First-principles data

compound  system  method  remark  result
a-InGaZnO (In:Ga:Zn = 5:1:3)  In atom (bonded to 4 O; to 5 O without the defect; 2.56 Å from the defect) at an O vacancy (charge +2; the missing O was bonded to 2 In and 2 Zn; nearest metals In at 2.1 Å, Zn at 2.2 Å, In at 2.6 Å, Zn at 2.8 Å and In at 3.4 Å)  LAK on r2SCAN geometries  such values missed their lab check, which had only other elements; a learned potential made the glass  ¹¹⁵In quadrupolar coupling constant C_Q 268 MHz
amorphous In-Ga-Zn oxide (In:Ga:Zn = 1:2:1)  In atom (bonded to 6 O at 2.07 to 2.44 Å), defect-free, quenched sample 8  LAK on r2SCAN geometries  such values missed their lab check, which had only other elements; a learned potential made the glass; the sign means little, as η is near 1  ¹¹⁵In quadrupolar coupling constant C_Q -126 MHz
a-InGaZnO4 (low density, 5.24 g/cc)  In atom (bonded to 5 O; 3.73 Å from the defect) at interstitial H (charge +1; as a hydroxyl; nearest metals Zn at 2.4 Å, Zn at 2.4 Å, Zn at 2.7 Å, In at 2.8 Å and Ga at 2.9 Å)  DFT-r2SCAN  such values missed their lab check, which had only other elements; a learned potential made the glass; includes a lasting rearrangement of the glass; the sign means little, as η is near 1  ¹¹⁵In quadrupolar coupling constant C_Q 228 MHz; quadrupolar asymmetry parameter ηQ 0.94
amorphous In-Zn oxide (In:Zn = 5:1)  In atom (bonded to 5 O; to 6 O without the defect; 2.23 Å from the defect) at an O vacancy (charge +2; the missing O was bonded to 4 In; nearest metals In at 2.2 Å, In at 2.2 Å, In at 2.4 Å, In at 2.4 Å and In at 3.0 Å)  DFT-r2SCAN  such values missed their lab check, which had only other elements; a learned potential made the glass  ¹¹⁵In quadrupolar coupling constant C_Q -262 MHz; quadrupolar asymmetry parameter ηQ 0.10
amorphous In-Zn oxide (In:Zn = 1:1)  In atom (neighbours O at 2.05, 2.11, 2.12, 2.22 and 2.41 Å; nearest metal Zn at 3.01 Å; 2.38 Å from the defect) at interstitial H (charge +1; as a hydroxyl; nearest metals In at 2.4 Å, Zn at 2.4 Å, In at 2.7 Å, Zn at 2.7 Å and In at 2.7 Å)  LAK on r2SCAN geometries  such values missed their lab check, which had only other elements; a learned potential made the glass  ¹¹⁵In quadrupolar coupling constant C_Q -264 MHz; quadrupolar asymmetry parameter ηQ 0.75
amorphous In-Ga-Zn oxide (In:Ga:Zn = 2:1:3)  In atom (bonded to 5 O at 2.07 to 2.25 Å), defect-free, quenched sample 5  r2SCAN with semicore states  such values missed their lab check, which had only other elements; a learned potential made the glass  ¹¹⁵In quadrupolar coupling constant C_Q 252 MHz
amorphous In-Ga-O with In:Ga = 2:1  In atom (bonded to 5 O at 2.06 to 2.22 Å), pristine structure from quench run 6  r2SCAN with semicore states  such values missed their lab check, which had only other elements; a learned potential made the glass; the sign means little, as η is near 1  ¹¹⁵In quadrupolar coupling constant C_Q 201 MHz
amorphous In-Ga oxide (In:Ga = 3:1)  In atom (bonded to 6 O; 3.43 Å from the defect) at interstitial H (charge +1; as a hydroxyl; nearest metals Ga at 2.4 Å, In at 2.6 Å, In at 2.7 Å, In at 2.8 Å and In at 3.1 Å)  HSE06 on r2SCAN geometries  such values missed their lab check, which had only other elements; a learned potential made the glass  ¹¹⁵In quadrupolar coupling constant C_Q 172 MHz
a-InGaZnO (In:Ga:Zn = 5:1:6)  In atom (bonded to 5 O; 3.14 Å from the defect) at interstitial H (charge -1; as H on metal; nearest metals Zn at 1.7 Å, Zn at 1.8 Å, Zn at 2.9 Å, Zn at 2.9 Å and In at 3.1 Å)  HSE06 on r2SCAN geometries  such values missed their lab check, which had only other elements; a learned potential made the glass; usually not the lowest form at this charge  ¹¹⁵In quadrupolar coupling constant C_Q 209 MHz
a-InGaZnO (In:Ga:Zn = 2:1:1)  In atom (bonded to 5 O; 3.89 Å from the defect) at an O vacancy holding two H (charge 0; as two H on metals; the missing O was bonded to 1 In, 2 Ga and 1 Zn; nearest metals Ga at 1.7 Å, Zn at 1.8 Å, In at 2.2 Å, Ga at 3.1 Å and In at 3.7 Å)  LAK on r2SCAN geometries  such values missed their lab check, which had only other elements; a learned potential made the glass  ¹¹⁵In quadrupolar coupling constant C_Q -190 MHz
amorphous In-Ga-Zn oxide (In:Ga:Zn = 2:3:1)  In atom (bonded to 4 O and 1 H; to 4 O without the defect; 2.40 Å from the defect) at an O vacancy holding one H (charge +1; as H on metal; the missing O was bonded to 3 In; nearest metals In at 2.0 Å, In at 2.1 Å, In at 2.4 Å, Ga at 3.1 Å and Zn at 3.3 Å)  HSE06 on r2SCAN geometries  such values missed their lab check, which had only other elements; a learned potential made the glass  ¹¹⁵In quadrupolar coupling constant C_Q 433 MHz
amorphous In-Ga-O with In:Ga = 1:1  In atom (bonded to 6 O at 2.13 to 2.29 Å), pristine structure from quench run 8  LAK on r2SCAN geometries  such values missed their lab check, which had only other elements; a learned potential made the glass  ¹¹⁵In quadrupolar coupling constant C_Q 146 MHz
a-InGaZnO (In:Ga:Zn = 10:1:1)  In atom (bonded to 5 O; to 6 O without the defect; 3.95 Å from the defect) at interstitial H (charge +1; as a hydroxyl; nearest metals Ga at 2.4 Å, In at 2.6 Å, In at 2.8 Å, In at 2.9 Å and Zn at 3.2 Å)  HSE06 on r2SCAN geometries  such values missed their lab check, which had only other elements; a learned potential made the glass; includes a lasting rearrangement of the glass  ¹¹⁵In quadrupolar coupling constant C_Q 164 MHz
amorphous In-Ga-O with In:Ga = 1:5  In atom (bonded to 6 O; 3.79 Å from the defect) at interstitial H (charge -1; as H on metal; nearest metals Ga at 1.6 Å, Ga at 1.9 Å, Ga at 2.6 Å, Ga at 2.9 Å and Ga at 3.0 Å)  LAK on r2SCAN geometries  such values missed their lab check, which had only other elements; a learned potential made the glass; usually not the lowest form at this charge  ¹¹⁵In quadrupolar coupling constant C_Q 92 MHz
amorphous In-Ga-Zn oxide (In:Ga:Zn = 4:1:1)  In atom (bonded to 5 O; 3.20 Å from the defect) at an O vacancy holding one H (charge +1; as H on metal; the missing O was bonded to 3 In; nearest metals In at 2.1 Å, In at 2.2 Å, In at 2.2 Å, In at 3.0 Å and In at 3.5 Å)  DFT-r2SCAN  such values missed their lab check, which had only other elements; a learned potential made the glass  ¹¹⁵In quadrupolar coupling constant C_Q 240 MHz; quadrupolar asymmetry parameter ηQ 0.56
a-InGaZnO (In:Ga:Zn = 3:2:1)  In atom (neighbours O at 2.13, 2.14, 2.19 and 2.23 Å; H at 1.83 Å; nearest metal Ga at 2.96 Å; 1.83 Å from the defect) at an O vacancy holding one H (charge -1; as H on metal; the missing O was bonded to 2 In and 1 Ga; nearest metals Ga at 1.7 Å, In at 1.8 Å, In at 2.2 Å, Ga at 3.1 Å and Ga at 3.4 Å)  HSE06 on r2SCAN geometries  such values missed their lab check, which had only other elements; a learned potential made the glass; it may ionize in a larger cell; metals trap two of the electrons, and in HSE06 such forms are almost never as stable as charge +1  ¹¹⁵In quadrupolar coupling constant C_Q -177 MHz; quadrupolar asymmetry parameter ηQ 0.86
glassy In2O3  In atom (bonded to 6 O; 2.54 Å from the defect) at interstitial H (charge +1; as a hydroxyl; nearest metals In at 2.5 Å, In at 2.6 Å, In at 2.6 Å, In at 3.0 Å and In at 3.4 Å)  LAK on r2SCAN geometries  such values missed their lab check, which had only other elements; a learned potential made the glass; the sign means little, as η is near 1  ¹¹⁵In quadrupolar coupling constant C_Q -60 MHz
a-InGaZnO (In:Ga:Zn = 3:1:1)  In atom (bonded to 5 O at 2.11 to 2.22 Å), pristine structure from quench run 8  LAK on r2SCAN geometries  such values missed their lab check, which had only other elements; a learned potential made the glass; the sign means little, as η is near 1  ¹¹⁵In quadrupolar coupling constant C_Q -221 MHz
amorphous In-Zn-O with In:Zn = 2:1  In atom (bonded to 6 O at 2.08 to 2.37 Å), pristine structure from quench run 7  LAK on r2SCAN geometries  such values missed their lab check, which had only other elements; a learned potential made the glass  ¹¹⁵In quadrupolar coupling constant C_Q -256 MHz
amorphous In-Zn-O with In:Zn = 1:2  In atom (bonded to 6 O at 2.13 to 2.23 Å), pristine structure from quench run 7  LAK on r2SCAN geometries  such values missed their lab check, which had only other elements; a learned potential made the glass  ¹¹⁵In quadrupolar coupling constant C_Q 79 MHz
amorphous In-Ga-O with In:Ga = 1:2  In atom (bonded to 5 O and 1 H; to 6 O without the defect; 2.32 Å from the defect) at an O vacancy holding one H (charge +1; as H on metal; the missing O was bonded to 2 In and 1 Ga; nearest metals Ga at 1.7 Å, In at 2.1 Å, In at 2.3 Å, Ga at 3.4 Å and Ga at 3.5 Å)  LAK on r2SCAN geometries  such values missed their lab check, which had only other elements; a learned potential made the glass  ¹¹⁵In quadrupolar coupling constant C_Q 322 MHz